First-principles data

α-aluminium oxide (#167), chlorine–zirconium defect pair (Cl_O–Zr_Al), charge 0, spin 1, about C1 symmetry, nucleus: O with 3 Al at 1.82 to 1.95 Å and 1 Zr at 2.31 Å, 2.31 Å from the atom with the most spin by hybrid DFT (HSE06) (remark: the ground state is unsure) => principal ¹⁷O hyperfine value (smallest in size) -7.07 MHz, principal ¹⁷O hyperfine value (middle in size) -7.14 MHz, principal ¹⁷O hyperfine value (largest in size) -11.5 MHz, core-polarization part of the isotropic ¹⁷O hyperfine coupling 0.51 MHz
monoclinic HfO2 (P21/c), W on Hf's site next to Y on Hf's site, charge -1, spin 1, about C1 symmetry, nucleus: O with 1 W at 1.99 Å, 1 Hf at 2.03 Å and 1 Y at 2.29 Å, 1.99 Å from the atom with the most spin by hybrid DFT (HSE06) => principal ¹⁷O hyperfine value (smallest in size) 1.03 MHz, principal ¹⁷O hyperfine value (middle in size) 4.57 MHz, principal ¹⁷O hyperfine value (largest in size) -5.16 MHz, core-polarization part of the isotropic ¹⁷O hyperfine coupling 1.70 MHz